Calculated properties

Calculations on CdHgZnS3 (space group P3m1) ((0001) plane strained biaxially by -3.6%, remaining dimensions unchanged) with PBEsol yield a frequency of the lowest Γ-point optical mode (negative values denote imaginary frequencies) of 16.04 1/cm. With revTPSS, we obtain for a two-dimensional structure of MoS2 a frequency of the lowest Γ-point optical mode (negative values denote imaginary frequencies) of 282.8 1/cm.